Crystal	Case	Method	⟨κl⟩ (300 K, BTE, HSE06, one element assigned a different mass) [W/m-K]	Largest eigenvalue of the κl tensor at 300 K (Peierls–Boltzmann equation, HSE06, mass of one species rescaled) [W/m-K]	Lowest directional κL at 300 K from the HSE06 phonon Boltzmann transport equation with one element's mass modified [W/m-K]	Phonon thermal conductivity anisotropy (highest/lowest direction) at 300 K from the Boltzmann equation in HSE06, with mass substitution on one element	Directionally averaged lattice thermal conductivity of the isotopically pure crystal at 300 K from the Boltzmann transport equation using HSE06, with an altered atomic mass for one element [W/m-K]	Mean frequency-normalised phonon broadening at 300 K from HSE06 Boltzmann transport with one element's atomic mass artificially changed [%]
zinc-blende Ge0.5Si0.5	temperature: 300, mass of: Si, mass: 72.6	Boltzmann equation in the hybrid HSE06, with Si's mass set to 72.6	82.67	82.67	82.67	1.00	91.63	0.34